DFT results

r²SCAN predicts that orthorhombic ScMoN2 (space group No. 62) has a volume per atom of 10.7 Å³/atom.

HSE06 predicts that orthorhombic Na2CdSnS4 (space group No. 31) has an E_form of the lowest-energy stoichiometric antisite pair of 0.46 eV.

r²SCANh gives monoclinic BiNb3O9 (space group No. 11) a ΔHf of -2.61 eV per atom.

optB86b-vdW predicts that monoclinic BaSeO3 (space group No. 11) has a ΔHf of -2.04 eV per atom. Measurements on it find a formation enthalpy of -1040.6 kJ/mol (single crystal, 298 K).